[CCSD(T)//PBE0-D3(BJ)] gas-phase reaction HfCl4(OMe2) → HfCl4 + Me2O (remark: not checked against measurements): bond dissociation enthalpy at 298 K = 76.0 kJ/mol